First-principles data

[LDA] layered hexagonal (held flat) AlN with Y on 8.33% of the cation sites, clamped to the wurtzite phase's (0001) plane at -3% biaxial strain, one quasi-random Al44Y4N48 cell (remark: not checked against measurements): relative energy (wurtzite film = 0) = 623.1 meV per formula unit
[r2SCAN+rVV10] Al0.75Sc0.25N:Zr with compensating cation vacancies, layered hexagonal with the layers fixed flat, cation-site fractions 6.25% Zr and 2.08% vacant, clamped to the wurtzite phase's (0001) plane at -3% biaxial strain, one quasi-random Al32Sc12Zr3N48 cell (remark: not checked against measurements): relative energy (wurtzite film = 0) = 390.4 meV per formula unit
[LDA] h-BN-like AlN with 33.3% Y substitution on the cation sublattice, layers constrained to be planar, clamped to the wurtzite phase's (0001) plane at -3% biaxial strain, one quasi-random Al32Y16N48 cell (remark: not checked against measurements): relative energy (wurtzite film = 0) = 478.9 meV per formula unit
[LDA] layered hexagonal (held flat) AlN with Ca on 8.33% of the cation sites and Zr on 8.33% of the cation sites, clamped to the wurtzite phase's (0001) plane at +3% biaxial strain, one quasi-random Al40Ca4Zr4N48 cell (remark: not checked against measurements): relative energy (wurtzite film = 0) = 140.8 meV per formula unit
[LDA] layered hexagonal AlN alloyed with Zn and Zr (8.33% and 8.33% of the cation sublattice, respectively), flat layers imposed, clamped to the wurtzite phase's (0001) plane at -3% biaxial strain, one quasi-random Al40Zn4Zr4N48 cell (remark: not checked against measurements): relative energy (wurtzite film = 0) = 565.2 meV per formula unit
[r²SCAN] layered hexagonal AlN alloyed with Mg and Hf (8.33% and 8.33% of the cation sublattice, respectively), flat layers imposed, clamped to the wurtzite phase's (0001) plane at 0% biaxial strain, one quasi-random Al40Mg4Hf4N48 cell (remark: not checked against measurements): relative energy (wurtzite film = 0) = 328.9 meV per formula unit
[r2SCAN+rVV10] h-BN-like GaN with 8.33% In substitution on the cation sublattice, layers constrained to be planar, clamped to the wurtzite phase's (0001) plane at 0% biaxial strain, one quasi-random Ga44In4N48 cell (remark: not checked against measurements): relative energy (wurtzite film = 0) = 568.2 meV per formula unit